Calculated properties

Compound & Symmetry & Functional & Compression modulus [GPa] \\
\hline
B2NAs & P3m1 & PET-OMat-S (machine-learned potential) & 172 \\
MoSSe & P-6m2 & PBE+D3(BJ) & 59 \\
Zr6BSnSi & P-6 & PET-OMat-S (machine-learned potential) & 117 \\
Tl4As3 & R-3m & PET-OMat-S (machine-learned potential) & 31 \\